{"compound": "AlGaSb2 (thickness 1.15 um, dopant conc. 1E+15 cm-3)", "method": "DFT (PBEsol)", "mixing energy relative to the binary end members [meV/atom]": 4.2}
{"compound": "GdPdTl", "space_group": "P-62m, No. 189", "method": "r2SCAN meta-GGA", "maximum magnetic moment on an individual atom [μB]": 7.14, "saturation magnetic polarisation J_s [T]": 1.28, "abs(P(E_F)) [%]": 13, "ferromagnetic stabilization energy relative to the lowest competing magnetic order [meV per magnetic atom]": 3}
{"compound": "ordered LiGa0.9375Al0.0625O2", "space_group": "R-3m, No. 166", "method": "r2SCAN meta-GGA", "shallow-donor binding energy in the hydrogenic effective-mass approximation [meV]": 36.56, "hydrogenic donor radius [angstrom]": 13.0, "static dielectric constant for point-charge screening": 14.9}
{"compound": "LiMg5TaO8", "space_group": "Immm, No. 71", "system": "ion: Ni2+, site: Mg", "method": "NEVPT2", "Ni(II) ³T2 crystal-field band energy [eV]": 1.11, "Ni²⁺ ³A_2 → ³T_1(F) transition energy [eV]": 1.91, "Ni(II) ³T1(P) d–d band energy [eV]": 3.48}